compound & case & functional & remark & result \\
\hline
amorphous SiO$_2$ with 4.1 OH groups/nm² & Si atom (in C3H7ClSi; bonded to C and Cl, and to 2 O of the surface) of the adsorbed product of the step O-H* + O-Si(nPr)Cl2* → (O)2Si(nPr)Cl* + HCl (earlier: Si(nPr)Cl3 binds at O-H and loses Cl as HCl), coverage 0.69 per nm² & PBEsol ΔSCF on r2SCAN+rVV10 geometries & not checked against measurements; one small patch, and a learned potential made the glass; the surface is metastable, as it has a lower form; the product may have lower forms & core-level Si 2p3/2 binding-energy shift (relative to Si bonded to C and 3 Cl in gaseous Si(nPr)Cl3) -0.44 eV \\
pristine surface of amorphous InGaZnO$_4$ & Si atom (bonded to 3 H and N; Si-N 1.78 Å) of intact adsorbed trisilylamine, coverage 0.86 per nm² & PBEsol ΔSCF on r2SCAN+rVV10 geometries & not checked against measurements; one small patch, and a learned potential made the glass; at best metastable, as a reacted form is lower & ΔE$_B$(Si 2p3/2) relative to gaseous SiH$_3$(NSi$_2$H$_6$) (reference Si bound to 3 H and N) -0.62 eV \\
monoclinic HfO$_2$(-111) hydroxylated to 2.3 bridged and 2.3 terminal OH groups/nm² & Si atom (bonded to 2 H and Si, and to O of the surface) of intact adsorbed Si2H6, coverage 0.76 per nm² & r2SCAN ΔSCF on r2SCAN+rVV10 geometries & not checked against measurements & chemical shift ΔE$_b$ of the silicon 2p3/2 binding energy relative to silicon bonded to 3 hydrogen atoms and to silicon in Si$_2$H$_6$ vapour -0.86 eV; initial-state Si 2p3/2 CLS vs. Si with 3 H and one Si as nearest neighbors in Si$_2$H$_6$ vapor 0.73 eV; relaxation contribution to the Si 2p3/2 chemical shift, referenced to silicon bonded to 3 H and one Si in the free Si$_2$H$_6$ molecule -1.59 eV \\
Ir(111), with a quarter layer of O in fcc hollows (2×2) & Si atom (bonded to H and 3 C) of intact adsorbed SiHMe3, coverage 0.98 per nm² & RPBE ΔSCF on r2SCAN+rVV10 geometries & not checked against measurements; at best metastable, as a reacted form is lower & core-level Si 2p3/2 binding-energy shift (relative to Si bonded to H and 3 C in gaseous SiHMe3, after adding the adsorbate-free surface's work function) -0.38 eV \\